Simulation summary

RhPtCu6 (P-6m2, No. 187) | PET-OMat-S (machine-learned potential) | lowest optical phonon at the zone centre (negative if imaginary): 82.95 cm⁻¹
Al3P2As (Pmm2, No. 25), sheared by +1.2% between the [001] and [100] axes | PET-MAD-S 1.6 (machine-learned potential) | lowest optical phonon at the zone centre (negative if imaginary): 76.77 cm⁻¹
Al4TeSeS2 (P3m1) | PET-MAD-S 1.6+D3(BJ) (machine-learned potential) | lowest optical phonon at the zone centre (negative if imaginary): 23.19 cm⁻¹
Ru3PtVSi5 (P4mm, No. 99) | MACE-MPA-0 (machine-learned potential) | lowest optical phonon at the zone centre (negative if imaginary): -25.52 cm⁻¹
rutile germanium oxide, P = 6 GPa | rigid-ion Morse (force field) | lowest optical phonon at the zone centre (negative if imaginary): 224.6 cm⁻¹
Au2Ni3Sn2 (C2/m, No. 12) | PET-OMat-S (machine-learned potential) | lowest optical phonon at the zone centre (negative if imaginary): 49.77 cm⁻¹
PtCo2Ge6 (Immm, No. 71) | PET-OMat-S (machine-learned potential) | lowest optical phonon at the zone centre (negative if imaginary): 75.59 cm⁻¹
NaAgCl2 (Amm2, No. 38) | PET-OMAD-S (machine-learned potential) | lowest optical phonon at the zone centre (negative if imaginary): 28.62 cm⁻¹
Y3InC (Pm-3m), +2.4% biaxial strain in the (110) plane, other dimensions held | DFT-r2SCAN | lowest optical phonon at the zone centre (negative if imaginary): 85.67 cm⁻¹
Li2BiNbO6 (R-3) | SevenNet-l3i5 (machine-learned potential) | lowest optical phonon at the zone centre (negative if imaginary): 112.2 cm⁻¹
MgZn2O3 (P3m1), -2% biaxial strain in the (0001) plane | rigid-ion Morse (force field) | lowest optical phonon at the zone centre (negative if imaginary): 50.54 cm⁻¹
Mg4PI5 (P-62m, No. 189) | DFT-r2SCAN | lowest optical phonon at the zone centre (negative if imaginary): -133.3 cm⁻¹
BiSbSTe2 (R3m, No. 160) | r2SCAN+rVV10 | lowest optical phonon at the zone centre (negative if imaginary): 38.65 cm⁻¹
chalcopyrite lithium indium telluride, ε_biax = +1.5% in the (001) plane | DFT-PBE | lowest optical phonon at the zone centre (negative if imaginary): 44.49 cm⁻¹
Ga2AlSb3 (P3m1, No. 156), ε_biax = -1% in the (10-10) plane | PET-MAD-S 1.6 (machine-learned potential) | lowest optical phonon at the zone centre (negative if imaginary): 29.12 cm⁻¹
layered hexagonal aluminum nitride (P63/mmc, No. 194) | r2SCAN+D4 | lowest optical phonon at the zone centre (negative if imaginary): 275.5 cm⁻¹ | mean electronic relative permittivity: 4.286 | long-wavelength refractive index (mean over directions): 2.070 | birefringence (extraordinary less ordinary index): 0.092 [expt.: AlN (P63mc): electronic permittivity 4.6; AlN (wurtzite, P63mc): refractive index 2.15 (300 K, infrared)]
SiPBr (Ima2, No. 46) | PET-MAD-S 1.6+D3(BJ) (machine-learned potential) (remark: doubtful: it relaxed to a cell whose proportions differ from the given one's by over 8%) | lowest optical phonon at the zone centre (negative if imaginary): 67.93 cm⁻¹
ordered W0.5Mo0.5 (Cmme, No. 67), +2% biaxial (010) strain at constant perpendicular cell length | EAM (force field) | lowest optical phonon at the zone centre (negative if imaginary): 93.70 cm⁻¹
InAlPSb (R3m), +2% biaxial strain in the (0001) plane, other dimensions held | DFT-r2SCAN | lowest optical phonon at the zone centre (negative if imaginary): 56.28 cm⁻¹
Co3NiV8 (Pm-3m) | PET-OMat-S (machine-learned potential) | lowest optical phonon at the zone centre (negative if imaginary): -56.53 cm⁻¹
ordered GeS0.5Se0.5 (R-3m, No. 166) | DFT (LDA) | lowest optical phonon at the zone centre (negative if imaginary): -69.53 cm⁻¹
titanium mononitride, ε_biax = +1% in the (110) plane | GFN1-xTB (tight binding) | lowest optical phonon at the zone centre (negative if imaginary): 260.9 cm⁻¹
In2AlSb2As (P3m1), +2.4% biaxial strain in the (0001) plane, other dimensions held | PET-MAD-S 1.6 (machine-learned potential) | lowest optical phonon at the zone centre (negative if imaginary): 33.47 cm⁻¹
LiInOTe (Pmm2), -0.75% biaxial strain in the (001) plane | DFT-PBE | lowest optical phonon at the zone centre (negative if imaginary): 57.91 cm⁻¹